Crystal, Space group, Case, Theory, Remark, Result
(0001)-oriented intermetallic Ir2In3 surface, P-3m1, thickness t = 5.5 Å, DFT-LDA, doubtful, mean density of states in a window of roughly ±0.2 eV centred on EF 0.768 states/eV per atom
intermetallic Mg5Pt20Zn13Sn2, P1, widely separated impurity pair, PET-OMat-S (machine-learned potential), -, pair interaction energy E_int (negative values indicate attraction) 0.284 eV
Ti3Sn, Cmcm, "(110) surface, 15.0 Å film", r²SCAN+D3(BJ)+SOC, doubtful: it includes the strain energy of another functional's geometry, E_surf 2.02 J m⁻²
Cd2Pb4Sn6Te10SeS, P1, -, r2SCAN meta-GGA, doubtful: it includes the strain energy of another functional's geometry, mixing enthalpy with respect to Cm CdPb2Sn3Te5Se and Cm CdPb2Sn3Te5S 0.183 meV atom⁻¹
molybdenum niobium arsenide (MoNbAs3), C2/m, "neutral arsenic vacancy (VAs) (next to 3 Mo and 1 Nb), 30-atom simulation cell", BEEF-vdW, -, mean density of states in a window of roughly ±0.4 eV centred on EF 0.520 states/eV per atom
intermetallic BaMg2Ag2Ga2, R-3m, "aluminum substitutional on gallium (AlGa), 1/8 substitution", GGA-PBEsol, -, substitution energy 0.37 eV
HfTi4C2N3, I4mm, "niobium substitutional on hafnium (NbHf), 1/5 substitution", optPBE-vdW, -, mean density of states in a window of roughly ±0.4 eV centred on EF 0.349 states/eV per atom
niobium tin sulfide (NbSn3S8), -, 2D sheet, r2SCAN meta-GGA, -, unit cell dimension a 3.598 Å; b-axis lattice constant 12.88 Å; thickness t measured between outermost atomic centres 3.026 Å
intermetallic NbMoSn4, I4/mcm, "antimony substitutional on tin (SbSn), 1/16 substitution", optB88-vdW, doubtful: it includes the strain energy of another functional's geometry, substitution energy -0.10 eV
LiLa2AgO2Se2, P-4m2, -, HSE06 hybrid DFT, -, volume per atom 19.5 Å^3/atom
intermetallic IrNiCuAl, -, "(110)-oriented film, t ≈ 8 Å, outermost Al atoms replaced with Pt", r2SCAN meta-GGA, -, E_vac − EF 5.22 eV
intermetallic Ti2Sn, Cmcm, -, HSE06 hybrid DFT, -, calculated energy gap 0.00 eV